monoclinic HfO2 (P21/c), complex of Ca replacing Hf and H in an interstitial position, minimum-energy configuration at every charge state; DD-r²SCAN (remark: the pair may not be bound; not checked against measurements); relaxation volume in charge state -3 with the Fermi level at the valence band maximum 15.1 Å^3; relaxation volume for q = -3, E_F at the CBM 11.4 Å^3; change in formation energy per unit tensile biaxial strain in the (001) plane for charge state -3 with the Fermi level at the valence band maximum -247 meV/%; dE^f/dε under [100] uniaxial tension, charge state -3, E_F = E_V -204 meV/%
4H-SiC, complex of Cl replacing C and Ga replacing Si, minimum-energy configuration at every charge state; r²SCAN (remark: not checked against measurements); relaxation volume in charge state +1 with the Fermi level at the valence band maximum 14.8 Å^3; relaxation volume for q = +1, E_F at the CBM 15.2 Å^3; change in formation energy per unit tensile biaxial strain in the (001) plane for charge state +1 with the Fermi level at the valence band maximum -466 meV/%; dE_f/dε for uniaxial stress ∥ [100] (ε > 0 in tension, q = +1, E_F = E_VBM, min. over orientations) -194 meV/%; maximum strain derivative of the defect formation energy over orientations, uniaxial tension along [100], charge state +1, Fermi level at the VBM -171 meV/%
wurtzite AlN, complex of Zr replacing Al and a N self-interstitial, minimum-energy configuration at every charge state; DD-r²SCAN (remark: not checked against measurements); Ω_rel at q = 0 17.4 Å^3; biaxial strain coefficient of the formation energy, (001) plane, tensile strain positive, charge state q = 0 -548 meV/%; dE_f/dε for uniaxial stress ∥ [100] (ε > 0 in tension, q = 0, min. over orientations) -202 meV/%; strain derivative of the defect formation energy for uniaxial stress along [100] (tensile strain positive), charge state 0, maximum over defect orientations -192 meV/%
α-Al2O3 (R-3c), complex of Hf replacing Al and Zn replacing Al, minimum-energy configuration at every charge state; r²SCAN (remark: not checked against measurements); relaxation volume in charge state +1 with the Fermi level at the valence band maximum 14.8 Å^3; relaxation volume for q = +1, E_F at the CBM 22.7 Å^3
diamond-cubic Ge, complex of P at a substitutional site and Sn at a substitutional site, minimum-energy configuration at every charge state; HSE; relaxation volume in charge state +1 with the Fermi level at the valence band maximum 7.0 Å^3; relaxation volume for q = +1, E_F at the CBM 15.1 Å^3; change in formation energy per unit tensile biaxial strain in the (001) plane for charge state +1 with the Fermi level at the valence band maximum -41 meV/%; dE^f/dε under [110] uniaxial tension, charge state +1, E_F = E_V -20 meV/%
hexagonal GeO2, complex of Hf replacing Ge and a Ge monovacancy, minimum-energy configuration at every charge state; r²SCAN (remark: depends on the cell's size; not checked against measurements); relaxation volume in charge state -1 with the Fermi level at the valence band maximum 1.2 Å^3; relaxation volume for q = -1, E_F at the CBM -5.5 Å^3
monoclinic ZrO2, complex of Al replacing Zr and N replacing O, minimum-energy configuration at every charge state; DD-r²SCAN (remark: not checked against measurements); relaxation volume in charge state +3 with the Fermi level at the valence band maximum -1.0 Å^3; relaxation volume for q = +3, E_F at the CBM 0.0 Å^3
β-Ga2O3 (C2/m), complex of Ti replacing Ga and Zn replacing Ga, minimum-energy configuration at every charge state; DD-r²SCAN (remark: not checked against measurements); Ω_rel at q = 0 4.8 Å^3; biaxial strain coefficient of the formation energy, (001) plane, tensile strain positive, charge state q = 0 -84 meV/%; strain coefficient of the formation energy for uniaxial stress along [100], tension positive, charge state q = 0 -18 meV/%
diamond cubic Si (Fd-3m), Se on Si's site next to interstitial H, in its lowest form at each charge; DD-r²SCAN; Ω_rel at q = 0 8.6 Å^3; biaxial strain coefficient of the formation energy, (001) plane, tensile strain positive, charge state q = 0 -67 meV/%; dE_f/dε for uniaxial stress ∥ [110] (ε > 0 in tension, q = 0, min. over orientations) -32 meV/%; strain derivative of the defect formation energy for uniaxial stress along [110] (tensile strain positive), charge state 0, maximum over defect orientations -31 meV/%
zinc-blende InP (F-43m), Sb in an interstitial position, lowest-energy state along the hop path; HSE (remark: a rival form or path lies close; the same calculation in r2SCAN missed its lab check); relaxation volume in charge state +1 with the Fermi level at the valence band maximum 37.2 Å^3; relaxation volume for q = +1, E_F at the CBM 51.4 Å^3
wurtzite GaN, complex of Ca replacing Ga and Mg replacing Ga, minimum-energy configuration at every charge state; DD-r²SCAN (remark: not checked against measurements); Ω_rel at q = 0 14.3 Å^3; biaxial strain coefficient of the formation energy, (001) plane, tensile strain positive, charge state q = 0 -351 meV/%; dE_f/dε for uniaxial stress ∥ [100] (ε > 0 in tension, q = 0, min. over orientations) -120 meV/%; strain derivative of the defect formation energy for uniaxial stress along [100] (tensile strain positive), charge state 0, maximum over defect orientations -116 meV/%
zinc-blende GaAs, complex of Ga on the As site and Li in an interstitial position, minimum-energy configuration at every charge state; r²SCAN; Ω_rel at q = 0 10.9 Å^3; lower bound over defect orientations of the formation energy change per unit tensile biaxial strain in the (001) plane, defect charge 0 -73 meV/%; (dE_f/dε_∥)_max over orientations, (001) biaxial strain, tension positive, q = 0 -48 meV/%; dE_f/dε for uniaxial stress ∥ [110] (ε > 0 in tension, q = 0, min. over orientations) -49 meV/%; strain derivative of the defect formation energy for uniaxial stress along [110] (tensile strain positive), charge state 0, maximum over defect orientations 2 meV/%
ordered Hf0.5Zr0.5O2 (Pc), complex of Al replacing Hf and W replacing Hf, ordered phase of the alloy, minimum-energy defect configuration at each q; r²SCAN (remark: not checked against measurements); relaxation volume in charge state +1 with the Fermi level at the valence band maximum -7.3 Å^3; relaxation volume for q = +1, E_F at the CBM -5.2 Å^3; change in formation energy per unit tensile biaxial strain in the (001) plane for charge state +1 with the Fermi level at the valence band maximum 86 meV/%; dE^f/dε under [100] uniaxial tension, charge state +1, E_F = E_V -45 meV/%
wurtzite ZnO (P63mc), complex of Ag replacing Zn and F replacing O, minimum-energy configuration at every charge state; HSE (remark: not checked against measurements); Ω_rel at q = 0 11.1 Å^3; biaxial strain coefficient of the formation energy, (001) plane, tensile strain positive, charge state q = 0 -106 meV/%; dE_f/dε for uniaxial stress ∥ [100] (ε > 0 in tension, q = 0, min. over orientations) -32 meV/%; strain derivative of the defect formation energy for uniaxial stress along [100] (tensile strain positive), charge state 0, maximum over defect orientations -29 meV/%
BN (F-43m), complex of C replacing N and C replacing N, minimum-energy configuration at every charge state; r²SCAN (remark: not checked against measurements); relaxation volume in charge state -1 with the Fermi level at the valence band maximum 3.9 Å^3; relaxation volume for q = -1, E_F at the CBM 3.4 Å^3; biaxial strain coefficient of the defect formation energy ((001) plane, tensile positive), lowest value over all orientations, charge state -1, Fermi energy at the valence-band edge -187 meV/%; upper bound over defect orientations of the formation energy change per unit tensile biaxial strain in the (001) plane, charge -1, Fermi level at VBM -81 meV/%; dE_f/dε for uniaxial stress ∥ [110] (ε > 0 in tension, q = -1, E_F = E_VBM, min. over orientations) -94 meV/%; maximum strain derivative of the defect formation energy over orientations, uniaxial tension along [110], charge state -1, Fermi level at the VBM 6 meV/%